First-principles data

Q: What does HSE06 on r²SCAN geometries give for an In atom (bonded to 6 O; 3.92 Å from the defect) (the lower in coupling of 2 such) at an O vacancy holding one H (charge +1; as H on metal; the missing O was bonded to 2 In and 1 Ga; nearest metals Ga at 1.8 Å, In at 2.0 Å, In at 2.4 Å, Zn at 3.2 Å and Zn at 3.3 Å) in a-InGaZnO4 obtained at a quenching rate of 3 K ps⁻¹ (remark: such values missed their lab check, which had only other elements; a learned potential made the glass)?
A: The quadrupole coupling C_Q of ¹¹⁵In is -224 MHz.